Computed values

| crystal | system | theory | remark | result |
|---|---|---|---|---|
| SiO2 on Si(001) (model 3) | Si atom (bonded to 4 Si at 2.45 to 2.50 Å; 1.7 Å from the defect's centre; 3.4 Å into the Si from the interface) at a Si vacancy with added H (charge -1; 3.0 Å into the Si from the interface) in a stack | PBEsol ΔSCF on HSE06 geometries | atoms' shifts narrowly missed their lab check; one small model of the interface; atoms move off their sites; the frozen core made Si's shifts 12% too large in test molecules | change in the same atom's Si 2p binding energy on introducing the defect -0.15 eV; initial-state term of ΔEB(Si 2p) relative to the same atom in the defect-free model 0.13 eV; final-state relaxation contribution to the Si 2p BE shift vs. the same atom with no defect -0.28 eV |
| 4H-SiC | Rh replacing Si, 4H polytype, charge +1, on the Si site with 4 C at 1.89 to 1.90 Å, atom: Si with 4 C at 1.88 to 1.90 Å, 3.1 Å from the defect | HSE06 ΔSCF on r²SCAN geometries | such values missed their lab check; the frozen core may make Si's shifts 10 to 20% too large | ΔEB(Si 2p) relative to the same site in the perfect lattice 0.36 eV; Si 2p core-level shift with respect to the site-averaged pristine bulk value 0.38 eV |